crystal  symmetry  system  functional  remark  result
VFe6Ga  P4/mmm, #123  Al substituting for Ga (Al_{Ga}), 1 out of 4  DFT-r2SCAN  doubtful  density of states within about 0.4 eV of the Fermi level 0.604 states/eV per atom; spin polarisation near the Fermi level -27.21 %; net spin moment of the cell 51.84 μB; largest spin moment on one atom 2.714 μB
YScPd(001) surface  Pnma, #62  4.2 Å thin film  DFT-r2SCAN  -  surface energy 1.04 J/m2
NbMo2(110) surface  I4/mmm, #139  11.2 Å thin film  DFT-HSE06  doubtful  density of states within about 0.2 eV of the Fermi level 0.563 states/eV per atom
Sc3GaO  -  slab model of the (110) surface, ~13 Å thick, indexed on the ordered crystal's axes, outermost Sc replaced by In  DFT-r2SCAN  -  work function 4.09 eV